1. TaW3 (Immm): DFT-r2SCAN (remark: without LO-TO splitting) top zone-centre optical mode 219 cm-1
2. GaIrS₃ (gallium iridium sulfide) (P2₁/m): r²SCAN+rVV10 F_vib(50 K) 45 meV/atom, F_vib(100 K) 42 meV/atom, F_vib(200 K) 29 meV/atom, F_vib(298 K) 7 meV/atom, F_vib(600 K) -103 meV/atom, F_vib(1000 K) -307 meV/atom
3. MgIn₂Te₂Se₂ (C2): r²SCAN + SOC equilibrium electron-hole pair density of the undoped crystal at 900 K 4.2e+15 per cm³
4. Sr₂Al₂SiO₇ (P2₁), n-type conduction: HSE06 + SOC thermopower at 900 K for a doping level of 1e+18 cm⁻³ -530 μV K⁻¹, thermopower at 900 K for a doping level of 1e+19 cm⁻³ -334 μV K⁻¹, thermopower at 900 K for a doping level of 1e+20 cm⁻³ -153 μV K⁻¹
5. β-InSe: DFT-r2SCAN Frohlich parameter (hole) 0.59, Frohlich parameter (electron) 0.28
6. Ni₂FeSbO₆ (R3), at 300 K: r²SCAN+U lattice thermal conductivity κ_L 14 W/m·K, isotopically pure κ_ph 14 W/m·K, lattice thermal conductivity κ_L for 100 nm grains 7.5 W/m·K, lattice component of thermal diffusivity 4.6 mm²/s, heat capacity at constant volume (C_v) 3.00 MJ/(m³ K), heat-capacity-weighted anharmonic linewidth (% of frequency) 1.3
7. W₂CoB₂ (tungsten cobalt boride) (Immm): DFT-r2SCAN mean W on-site force constant 324 N/m, mean Co on-site force constant 246 N/m, mean B on-site force constant 210 N/m
8. YAu2Si2 (I4/mmm): DFT-r2SCAN unscreened plasma frequency 5.0 eV, rms Fermi velocity √⟨v_F²⟩ 0.84 ×10⁶ m/s, D(E_F) including both spins 0.25 per eV per atom, λ_e-ph 0.39, transport e-ph coupling strength (λ_tr) 0.40, energy below which phonons contribute 50% of the transport coupling constant λ_tr 11 meV
9. luzonite-type InGa3P4 (P-43m), holes: r²SCAN + SOC maximum S²σ/τ at 300 K 15 ×10¹⁰ W/(m K² s), maximum S²σ/τ at 600 K 44 ×10¹⁰ W/(m K² s), maximum S²σ/τ at 900 K 79 ×10¹⁰ W/(m K² s)
10. Cs2PdAs2 (Cmcm), at 300 K: r²SCAN+rVV10 median v_g of heat-carrying phonons along the κ_max direction 0.99 km s⁻¹, median τ_ph (heat carriers, highest-κ direction) 5.9 ps
11. BaLaAuTe₃ (barium lanthanum gold telluride) (Cmcm): r²SCAN+rVV10 formation energy from the elements -1.5 eV per atom
12. MgInMoO₄ (magnesium indium molybdenum oxide) (Imma), O 1s: r²SCAN+U binding energy relative to the valence band maximum 529.28 eV
13. ordered RuSe₀.₅S₁.₅ (P2₁): DFT-r2SCAN elastic tensor component C11 399 GPa, elastic tensor component C12 60.2 GPa, elastic tensor component C13 60.8 GPa, elastic tensor component C22 398 GPa, elastic tensor component C23 60.1 GPa, elastic tensor component C33 397 GPa
14. RhAsP (P2₁/c), at 300 K: DFT-r2SCAN lattice thermal conductivity κ_L 37 W/m·K, isotopically pure κ_ph 37 W/m·K, lattice thermal conductivity κ_L for 100 nm grains 16 W/m·K, lattice component of thermal diffusivity 17 mm²/s, heat capacity at constant volume (C_v) 2.23 MJ/(m³ K), heat-capacity-weighted anharmonic linewidth (% of frequency) 0.30
15. YB4 (P4/mbm): DFT-r2SCAN thermal expansion coefficient along the a axis at 300 K 5.0 ppm/K, axial thermal expansivity (1/b)(db/dT) at 300 K 5.0 ppm/K, linear thermal expansion coefficient along the c axis at 300 K 6.5 ppm/K [experiment: linear thermal expansion coefficient 7.6 10⁻⁶/K (UB4 type, in the basal plane, mean from 298 K to 773-973 K, X-ray diffraction), linear thermal expansion coefficient 6.4 10⁻⁶/K (UB4 type, along c, mean from 298 K to 773-973 K, X-ray diffraction)]
16. CaMnSbO6 (P-31c): r²SCAN+U average phonon wavenumber 359 cm-1, θ_D (from mean phonon frequency) 690 K, width of the largest phonon bandgap 85 cm-1, ZPE 66.8 meV/atom, mass-specific isochoric heat capacity at 298 K 0.547 J/g·K
17. Ba₆ZnRu₂O₁₂ (barium zinc ruthenium oxide) (C2/m): DFT-r2SCAN volume per atom 16 Å³/atom
18. AlZrSbO₆ (P4₂nm): DFT-r2SCAN average LO phonon energy 80 meV
19. KGdPdO₃ (potassium gadolinium palladium oxide) (C2/m), at 300 K: DFT-r2SCAN frequency ω at which the normalized cumulative κ_L of 100 nm grains reaches 50% 67 cm-1, frequency ω at which the normalized cumulative κ_L of 100 nm grains reaches 90% 332 cm-1
20. GaSeS (P1): r²SCAN and r²SCAN+rVV10 static dielectric constant 10
21. hexagonal CoO: r²SCAN+U mean Co on-site force constant 188 N/m, mean O on-site force constant 199 N/m
22. Ba₂MgAsP (Cmc2₁): r²SCAN+rVV10 and r²SCAN average LO phonon energy 28 meV
23. ScSbTe3 (Pnma): HSE06 + SOC equilibrium electron-hole pair density of the undoped crystal at 600 K 9.7e+15 per cm³, equilibrium electron-hole pair density of the undoped crystal at 900 K 4.1e+17 per cm³
24. L12 NiPt3 (Pm-3m): DFT-r2SCAN mean coefficient of linear thermal expansion at 100 K 8.9 ppm/K, mean coefficient of linear thermal expansion at 200 K 11.0 ppm/K, mean coefficient of linear thermal expansion at 300 K 11.5 ppm/K, mean coefficient of linear thermal expansion at 400 K 11.8 ppm/K, mean coefficient of linear thermal expansion at 500 K 11.9 ppm/K, mean coefficient of linear thermal expansion at 700 K 12.1 ppm/K